DFT results

1. Sr8Ag in I4/mmm: PET-OMat-S (machine-learned potential) atomic volume 49 Å³/atom
2. CoPSe in Pbca, (001) surface, 11.1 Å film: r²SCAN nearest-neighbor distance averaged over all atoms 2.217 Å, z_max − z_min of the slab's atomic positions 9.448 Å, min. internuclear distance 2.120 Å
3. Pb2Bi2AsPO10 in P1: HSE E_f -1.5 eV per atom
4. BaCuSF in P4/nmm: MS0 (remark: doubtful: it includes the strain energy of another functional's geometry) E_f -2.1 eV per atom